Computed values

| Compound | Symmetry | Case | Functional | Result |
|---|---|---|---|---|
| zinc-blende beryllium sulphide | - | Co_{Be} defect, substitution level 1/27 | WC | calculated energy gap between occupied and unoccupied states 0.980 eV |
| cubic HfMnIr₂ | Fm-3m, #225 | - | PBEsol+DMFT | max. long-lived d moment (PM state) 4.018 μB; largest instantaneous d-electron local moment 4.110 μB |